At the DFT (r2SCAN) level, RuCoSe4 (P2_1/c, #14) shows an absolute value of eQV_zz/h at the ruthenium nucleus of 45.2 MHz and a highest ν_NQR(Ru) of 12.8 MHz.